Within r²SCAN+rVV10, La2SiP (Cmcm) is found to have an interband ε2 at 3 eV of 11 and an interband ε2 at 5 eV of 7.1.
BaAg₂SnTe₄ (I222, orthorhombic) was studied in r²SCAN+rVV10, where its interband ε2 at 0.5 eV equals 0.92, its interband ε2 at 0.75 eV equals 0.71, its interband ε2 at 1 eV equals 0.83, its interband ε2 at 1.25 eV equals 1.2, its interband ε2 at 1.5 eV equals 2.0 and its interband ε2 at 2 eV equals 4.2.
CaYRhGe2 (C2/m) was studied in r2SCAN meta-GGA, where its interband ε2 at 3 eV equals 11 and its interband ε2 at 5 eV equals 7.1.
Er₃Rh₃Ga₈ (Immm, orthorhombic) was studied in r2SCAN meta-GGA, where its interband ε2 at 3 eV equals 18 and its interband ε2 at 5 eV equals 9.0.
Within r2SCAN meta-GGA, SrCaZn2 (Amm2) is found to have an interband ε2 at 0.5 eV of 55, an interband ε2 at 0.75 eV of 41, an interband ε2 at 1 eV of 26, an interband ε2 at 1.25 eV of 19, an interband ε2 at 1.5 eV of 13 and an interband ε2 at 2 eV of 6.5.
CaPd₄Zn₂In (R3̄m, rhombohedral) was studied in r2SCAN meta-GGA, where its interband ε2 at 3 eV equals 7.9 and its interband ε2 at 5 eV equals 5.5.
La3Co2Al3 (C2/m) was studied in r2SCAN meta-GGA, where its interband ε2 at 3 eV equals 15 and its interband ε2 at 5 eV equals 7.2.
PdCu₂ (C2/m, monoclinic) was studied in r2SCAN meta-GGA, where its interband ε2 at 3 eV equals 10 and its interband ε2 at 5 eV equals 5.8.
Ni₂Ga (P6₃/mmc, hexagonal) was studied in r2SCAN meta-GGA, where its interband ε2 at 0.5 eV equals 61, its interband ε2 at 0.75 eV equals 77, its interband ε2 at 1 eV equals 45, its interband ε2 at 1.25 eV equals 28, its interband ε2 at 1.5 eV equals 20 and its interband ε2 at 2 eV equals 11.
Sr₂InSi₂ (P4/mbm, tetragonal) was studied in r2SCAN meta-GGA, where its interband ε2 at 3 eV equals 12 and its interband ε2 at 5 eV equals 6.0.
Ba₂Rh₅Sn₄ (Fmmm, orthorhombic) was studied in r2SCAN meta-GGA, where its interband ε2 at 0.5 eV equals 70, its interband ε2 at 0.75 eV equals 47, its interband ε2 at 1 eV equals 28, its interband ε2 at 1.25 eV equals 19, its interband ε2 at 1.5 eV equals 15 and its interband ε2 at 2 eV equals 13.
Within r2SCAN meta-GGA, LaY₂S₃ (P3̄m1, trigonal) is found to have an interband ε2 at 3 eV of 1.4 and an interband ε2 at 5 eV of 3.4.
Within r²SCAN+rVV10, BaAuSb (I4₁md, tetragonal) is found to have an interband ε2 at 0.5 eV of 4.2, an interband ε2 at 0.75 eV of 4.6, an interband ε2 at 1 eV of 6.0, an interband ε2 at 1.25 eV of 12, an interband ε2 at 1.5 eV of 14 and an interband ε2 at 2 eV of 22.
Within r2SCAN meta-GGA, ScAu₃ (I4/mmm, tetragonal) is found to have an interband ε2 at 0.5 eV of 43, an interband ε2 at 0.75 eV of 45, an interband ε2 at 1 eV of 39, an interband ε2 at 1.25 eV of 20, an interband ε2 at 1.5 eV of 14 and an interband ε2 at 2 eV of 11.
Within r2SCAN meta-GGA, La₆Ru₂Ag (C2/m, monoclinic) is found to have an interband ε2 at 3 eV of 14 and an interband ε2 at 5 eV of 6.5.
NiRhSi₂ (P4mm, tetragonal) was studied in r2SCAN meta-GGA, where its interband ε2 at 3 eV equals 14 and its interband ε2 at 5 eV equals 13.
Sr₃Pd₄Sn₂As₂ (P3̄m1, trigonal) was studied in r2SCAN meta-GGA, where its interband ε2 at 0.5 eV equals 19, its interband ε2 at 0.75 eV equals 47, its interband ε2 at 1 eV equals 32, its interband ε2 at 1.25 eV equals 15, its interband ε2 at 1.5 eV equals 10 and its interband ε2 at 2 eV equals 7.8.
Within r2SCAN meta-GGA, Ti₃Pd₅ (Ibam, orthorhombic) is found to have an interband ε2 at 0.5 eV of 56, an interband ε2 at 0.75 eV of 38, an interband ε2 at 1 eV of 32, an interband ε2 at 1.25 eV of 26, an interband ε2 at 1.5 eV of 24 and an interband ε2 at 2 eV of 23.
Au3ZnSb2 (I4/mmm) was studied in r2SCAN meta-GGA, where its interband ε2 at 3 eV equals 8.2 and its interband ε2 at 5 eV equals 4.0.
Within r2SCAN meta-GGA, Sc₂RhCu (Pmma, orthorhombic) is found to have an interband ε2 at 0.5 eV of 63, an interband ε2 at 0.75 eV of 36, an interband ε2 at 1 eV of 31, an interband ε2 at 1.25 eV of 26, an interband ε2 at 1.5 eV of 17 and an interband ε2 at 2 eV of 8.6.
Ca₂Au₃Ga (Pmm2, orthorhombic) was studied in r2SCAN meta-GGA, where its interband ε2 at 0.5 eV equals 52, its interband ε2 at 0.75 eV equals 48, its interband ε2 at 1 eV equals 32, its interband ε2 at 1.25 eV equals 25, its interband ε2 at 1.5 eV equals 13 and its interband ε2 at 2 eV equals 8.3.
Within r2SCAN meta-GGA, Nb (niobium) is found to have an interband ε2 at 0.5 eV of 4.0, an interband ε2 at 0.75 eV of 4.3, an interband ε2 at 1 eV of 6.8, an interband ε2 at 1.25 eV of 11, an interband ε2 at 1.5 eV of 14 and an interband ε2 at 2 eV of 18.
Within r2SCAN meta-GGA, Sr₂Mg₄InSn₃ (P4̄m2, tetragonal) is found to have an interband ε2 at 0.5 eV of 9.1, an interband ε2 at 0.75 eV of 11, an interband ε2 at 1 eV of 8.3, an interband ε2 at 1.25 eV of 13, an interband ε2 at 1.5 eV of 13 and an interband ε2 at 2 eV of 15.
Zr2In3 (P4/m) was studied in r2SCAN meta-GGA, where its interband ε2 at 3 eV equals 17 and its interband ε2 at 5 eV equals 11.